{"compound": "Rb5NaO2Te", "space_group": "No. 123", "system": "chlorine substitutional on tellurium (ClTe), 1 of 4 replaced", "method": "MS0", "remark": "doubtful: the moment doesn't fit the electron count, so bands are partly filled on this k-mesh", "calculated largest spacing between adjacent energy levels near the Fermi level [eV]": 0.490, "calculated energy separation between the highest filled and lowest empty states [eV]": 0.000}